Calculated properties

Task: estimate the r²SCAN+rVV10//rev-vdW-DF2 result for the reaction NH3* + Cl* → NH2* + HCl* on Mo(321) precovered with 7.2 Cl per nm² (1.11 nm² cell) (remark: the same calculation in rev-vdW-DF2 missed its lab check on clean surfaces' barriers; the barrier may be too high, as the path starts above the reactants' lowest state; the layer rearranges into a higher form than its reference, and a lower one may exist).
Answer: activation energy relative to the separately adsorbed reactants 2.06 eV and reverse activation energy relative to the separately adsorbed products 0.60 eV

Q: What does HSE give for a defect pair of hafnium-site silicon and interstitial oxygen in HfZrO₄ (space group Pc, no. 7) (polar orthorhombic phase, Hf and Zr in alternate (001) planes, charge +1, spin 1/2, about C1 symmetry, nucleus: O with 1 O at 1.31 Å and 1 Si at 1.83 Å, part of the defect and with the most spin) (remark: this charge is never the stable one)?
A: The spin-up minus spin-down p occupation in the atom's PAW sphere is 0.485 electrons.